r²SCAN run on tetragonal Li2PrPb6 (I4/mmm) (remark: 4f levels left out) finished: calculated energy band gap = 0.00 eV
r²SCAN run on hexagonal YbMgGe (P-62m) finished: bulk elastic modulus = 57 GPa
r²SCAN run on hexagonal AcPt2Tl (P63/mmc) finished: ΔHf = -0.77 eV atom⁻¹
r²SCAN run on rhombohedral barium zirconium borate (BaZr(BO3)2) (R-3) finished: D_calc = 4.37 g/cc, energy above the convex hull of competing phases = -29 meV atom⁻¹, cohesive energy per atom = 6.89 eV atom⁻¹
PBE run on RbKLiAlF6 (F-43m) finished: calculated energy band gap = 7.33 eV
r²SCAN run on tetragonal K3FeO2 (P41212) finished: ΔHf = -1.24 eV atom⁻¹
r2SCAN+U+rVV10 run on MnSbF8 (Cmcm) finished: largest site-resolved magnetic moment = 3.35 μ_B, μ_0M_s = 0.00 T, magnetic energy difference ΔE = E_other − EFM (lowest-energy other order) = -28 meV per magnetic atom
r2SCAN+rVV10 run on orthorhombic Y(CN2)I (Pmmn) finished: volume per atom = 21.8 Å³/atom